First-principles data

## Be-doped m-Hf0.5Zr0.5O2 (P21/c), 6.25 cat% Be, with 3.12% compensating O vacancies, relaxed lattice parameters and positions (zero stress), one Hf15Zr15Be2O62 SQS, no configurational averaging
r2SCAN+rVV10 results
beta angle of the monoclinic unit cell: 99.6 deg
volume per cation: 34.65 Å3

## monoclinic (P21/c) ZrO2 with Sr on 9.38% of the cation sites and compensating vacancies on 4.69% of the O sites, stress-free, one quasi-random Zr29Sr3O61 cell
r2SCAN+rVV10 results
beta angle of the monoclinic unit cell: 98.4 deg
volume per cation: 35.95 Å3

## monoclinic (P21/c) ZrO2 with Yb on 6.25% of the cation sites and compensating vacancies on 1.56% of the O sites, stress-free, one quasi-random Zr30Yb2O63 cell
r2SCAN+rVV10 results
beta angle of the monoclinic unit cell: 99.1 deg
volume per cation: 35.29 Å3

## lanthanum and molybdenum co-doped ZrO2, monoclinic P21/c polymorph, 6.25% and 3.12% of cation sites respectively, relaxed lattice parameters and positions (zero stress), one Zr29La2MoO64 SQS, no configurational averaging
r2SCAN+rVV10 results
beta angle of the monoclinic unit cell: 98.7 deg
volume per cation: 35.63 Å3

## scandium and vanadium co-doped ZrO2, monoclinic P21/c polymorph, 3.12% and 3.12% of cation sites respectively, relaxed lattice parameters and positions (zero stress), one Zr30ScVO64 SQS, no configurational averaging
r2SCAN+rVV10 results
beta angle of the monoclinic unit cell: 99.1 deg
volume per cation: 34.97 Å3